Simulation summary

GGA-PBEsol predicts that SrLaAlO4 (I4mm) has a calculated lowest direct band-gap energy E_dir of 3.216 eV.
HSE gives Pb4GeSe2Te3 (I4mm) (on the lattice of Pb4SnSe2Te3) a calculated lowest direct band-gap energy E_dir of 1.149 eV.
GW (G0W0 from HSE06) predicts that Al2MgGeO6 (P-3m1) has a calculated lowest direct band-gap energy E_dir of 3.319 eV.
DSH gives C12H14N4O6Zn (P-1) a calculated lowest direct band-gap energy E_dir of 6.257 eV.